First-principles data

Within r2SCAN, an extra Ag atom in amorphous TiO2 (mean over cells' lowest sites) (remark: not checked against measurements; a learned potential made the glass; charge or spin leaves the guest in some cells) is found to have a transition level above valence band (+2/+1) of 0.75 eV. Within DD-r²SCAN, Cl replacing C neighboring As replacing Si (Cl_C–As_Si) in 4H-SiC (on the hexagonal site of Si and the quasi-cubic site of C, net spin 0 μB at charge +2 and 1 μB at charge +1, in a metastable form at charge +1) is found to have a transition level above valence band (+2/+1) of 2.49 eV and a transition level below conduction band (+2/+1) of 1.01 eV. Within DD-RSH-CAM, P replacing Al (P_Al) in monoclinic InAl₇N₈ [Cm, No. 8] (an ordered alloy, on the 2a site with 4 N neighbours at a mean 1.91 Å) is found to have a transition level above valence band (0/-2) of 4.81 eV and a transition level below conduction band (0/-2) of 0.41 eV. Within DD-PBE0 on r²SCAN geometries, a single W impurity in phosphosilicate glass at 1 P : 8 Si (mean over cells' lowest sites) (remark: not checked against measurements; the glass is a bond-switching model) is found to have a transition level above valence band (+1/0) of 4.62 eV. Within r²SCAN with HSE06 band edges, Rh on Al's site in YAG (Y3Al5O12) [Ia-3d] (on the 16a site with 6 O neighbours at a mean 1.92 Å) (remark: less sure for a partly filled d or f shell; the host's gap may be too narrow) is found to have a transition level above valence band (-1/-2) of 5.52 eV and a transition level below conduction band (-1/-2) of 0.74 eV. Within r2SCAN, a vacancy of Te in ZnTe [F-43m] (in its lowest form at each charge) (remark: not checked against measurements) is found to have a transition level above valence band (+2/0) of 0.77 eV, a pressure coefficient of the transition level's height above the valence band (+2/0) of -140 meV/GPa and a pressure coefficient of the transition level's depth below the conduction band (+2/0) of 241 meV/GPa. Zr replacing Al (Zr_Al) in alpha-Al₂O₃ [R3̄c, No. 167] (net spin 0 μB at charge +1 and 1 μB at charge 0) was studied in r2SCAN (remark: this method missed its lab check), where its transition level above valence band (+1/0) equals 5.41 eV and its transition level below conduction band (+1/0) equals 1.74 eV. Mo-substitutional Bi in freestanding ML 2H-MoTe₂ was studied in dielectric-dependent range-separated hybrid r²SCAN (remark: such values missed their lab check), where its transition level above valence band (+1/0) equals 0.40 eV, its transition level below conduction band (+1/0) equals 1.51 eV, its transition level relative to the vacuum level (+1/0) equals -5.00 eV, its transition level above valence band (0/-1) equals 1.06 eV, its transition level below conduction band (0/-1) equals 0.85 eV and its transition level relative to the vacuum level (0/-1) equals -4.34 eV. S on Zn's site in zinc-blende ZnS [F-43m] (net spin 0 μB at charge +2 and 1 μB at charge +1) was studied in r2SCAN (remark: the spin is unsure; one charge would lose its carrier to a band; this method missed its lab check), where its transition level above valence band (+2/+1) equals -0.18 eV and its transition level below conduction band (+2/+1) equals 2.89 eV. C replacing Zn (C_Zn) in tetragonal MgZnSe₂ [P4̄m2, No. 115] (an ordered alloy) was studied in G0W0@r²SCAN + r²SCAN+rVV10 relaxation energies (remark: the host's gap may be too narrow; not converged with the cell's size; not checked against measurements), where its transition level above valence band (+2/+1) equals 1.48 eV, its transition level above valence band (+1/0) equals 1.79 eV and its transition level above valence band (0/-1) equals 2.64 eV. Within HSE06, Ir replacing Zr (Ir_Zr) in monoclinic ZrO₂ (net spin 1 μB at charge -4 and 0 μB at charge -5) (remark: it has rearranged away from the named sites; one charge is never the lowest (negative U)) is found to have a transition level above valence band (-4/-5) of 4.37 eV and a transition level below conduction band (-4/-5) of 0.92 eV. Within dielectric-dependent range-separated hybrid r²SCAN, an adatom of Ni on free-standing puckered monolayer SnS (remark: the same atoms are lower as another defect; an unsure charge correction; such values missed their lab check) is found to have a transition level above valence band (+2/+1) of 0.48 eV, a transition level below conduction band (+2/+1) of 2.61 eV and a transition level relative to the vacuum level (+2/+1) of -5.20 eV. An O vacancy neighboring Zr replacing Ga (V_O–Zr_Ga) in beta-Ga₂O₃ [C2/m, No. 12] (on the Ga site with 6 O neighbours at a mean 2.00 Å and the O site with 4 Ga neighbours at a mean 2.01 Å, net spin 1 μB at charge +2 and 0 μB at charge +1, in a metastable form at charge +2 and +1) was studied in r2SCAN (remark: one charge is never the lowest (negative U); the pair isn't bound at some charges; this method missed its lab check), where its transition level above valence band (+2/+1) equals 1.46 eV and its transition level below conduction band (+2/+1) equals 1.56 eV. Bi on Y's site in cubic Y2O3 [Ia-3] (on the Y site with 6 O neighbours at a mean 2.28 Å, net spin 1 μB at charge -1 and 0 μB at charge -2, in a metastable form at charge -1) was studied in r2SCAN (remark: one charge is never the lowest (negative U); this method missed its lab check), where its transition level above valence band (-1/-2) equals 3.73 eV and its transition level below conduction band (-1/-2) equals 0.95 eV. Zn replacing Sn neighboring Ta replacing Sn (Zn_Sn–Ta_Sn) in rutile SnO₂ (in its lowest form at each charge) was studied in HSEsol (remark: not checked against measurements), where its transition level above valence band (0/-1) equals 0.82 eV, its pressure coefficient of the transition level's height above the valence band (0/-1) equals -2 meV/GPa and its pressure coefficient of the transition level's depth below the conduction band (0/-1) equals 56 meV/GPa. An interstitial C atom (Cᵢ) in HfZrO₄ [P1̄, No. 2] (an ordered alloy) was studied in DD-RSH-CAM (remark: a lower state may be missing; this method missed its lab check), where its transition level above valence band (+2/-2) equals 4.39 eV and its transition level below conduction band (+2/-2) equals 2.14 eV.